| formula | symmetry | theory | result |
|---|---|---|---|
| ZnIr₂Mg₈ | C2/m, #12 | r2SCAN | Drude plasma frequency 4.30 eV; rms electron group velocity at E_F 7.32 ×10⁵ m/s; ρ_0 × λ 20.2 ×10⁻¹⁶ Ω m²; minimum plasma energy ħω_p 3.43 eV; maximum Drude plasma frequency 4.95 eV; product of bulk resistivity and mean free path (ρ_0λ) along the optimal axis 15.3 ×10⁻¹⁶ Ω m² |
| Ta₆Ba₃Si₄O₂₆ | P6̄2m, #189 | r²SCAN shifted to the HSE06 gap | refractive index at 589 nm (E ⊥ c) 1.91; refractive index for 589 nm light polarised parallel to the c-axis 2.01 |
| LaAu2In4 | Pnma | r2SCAN | C_abs/V of a small sphere in water (400–700 nm) 12 μm²/μm³; C_abs/V of a small sphere in water (700–1350 nm) 3.7 μm²/μm³ |
| AlCa₃Sb₃ | Pnma, #62 | r²SCAN+rVV10 shifted to the HSE06 gap | computed absorption threshold measured from the band-gap energy 0.74 eV; direct optical absorption onset E_onset at 10 μm⁻¹ 2.13 eV; direct contribution to the absorption coefficient at 589 nm 8.3 per μm; maximum theoretical PV efficiency for a 0.5-micrometer-thick absorber (direct absorption only) 14.8 % |
| PtSrAs | P6̄m2, #187 | r2SCAN | electric field gradient V_zz at Sr -2.59 ×10²¹ V/m²; (V_xx − V_yy)/V_zz at the Sr site 0.00; Sr quadrupolar coupling constant C_Q (absolute value) 19.1 MHz; highest-frequency Sr NQR line 3.18 MHz; electric field gradient V_zz at As -8.19 ×10²¹ V/m²; (V_xx − V_yy)/V_zz at the As site 0.00 |
| Sc₆PoO₁₂ | R3̄, #148 | r2SCAN | electric field gradient V_zz at Sc -4.34 ×10²¹ V/m²; (V_xx − V_yy)/V_zz at the Sc site 0.58; Sc quadrupolar coupling constant C_Q (absolute value) 23.1 MHz; highest-frequency Sc NQR line 4.77 MHz; electric field gradient V_zz at Po 8.07 ×10²¹ V/m²; (V_xx − V_yy)/V_zz at the Po site 0.00 |
| CoVBr6 | C2/m | HSE06 | computed smallest valence-to-conduction band separation at the same k-point 1.59 eV |
| RbCaScCl6 | P-31c | r²SCAN+rVV10 | electric field gradient V_zz at Rb -1.19 ×10²¹ V/m²; (V_xx − V_yy)/V_zz at the Rb site 0.00; Rb quadrupolar coupling constant C_Q (absolute value) 3.83 MHz; highest-frequency Rb NQR line 1.92 MHz; electric field gradient V_zz at Ca 0.75 ×10²¹ V/m²; (V_xx − V_yy)/V_zz at the Ca site 0.00 |
| CrV2O6 | P42/mnm | r2SCAN | Curie point 480 K; T_MF 664 K; Weiss temperature 142 K; magnon energy bandwidth 1000 meV |
| C₁₂H₁₂HoNaO₁₂ | C222₁, #20 | r²SCAN+rVV10 | hole mass parallel to the c-axis 1.0 m₀ |
| Pd₈Sr₂P | Amm2, #38 | r2SCAN | mean atoms-in-molecules (AIM) charge on Sr 1.42 e; mean atoms-in-molecules (AIM) charge on Pd -0.34 e; mean atoms-in-molecules (AIM) charge on P -0.10 e |
| Ga₄Pd₁₁Mg₉ | Cmmm, #65 | r2SCAN | mean atoms-in-molecules (AIM) charge on Mg 1.58 e; mean atoms-in-molecules (AIM) charge on Pd -1.36 e; mean atoms-in-molecules (AIM) charge on Ga 0.20 e |